{"formula": "aqueous oxidation of the Ge-Ge bond of Ge(GeH3)(OH)2-GeH3 (a cluster model of germanium) by peracetic acid with HF", "case": "nonconcerted oxidation, 3 additional explicit H₂O, 1 M preformed etchant complex", "xc": "LC-ωPBE-D3(BJ)/SMD//B3LYP-D4", "remark": "this method missed its lab check; the change with temperature is unreliable; B3LYP-D4 and ωB97M-V disagree, so the saddle may be misplaced; ωB97M-V's barriers for Ge and SiGe are far above those from measured etch rates", "log10 of the pseudo-first-order Eyring rate constant per bond in s⁻¹ at 80 °C and 1 mol/L preassociated etchant": -6.1}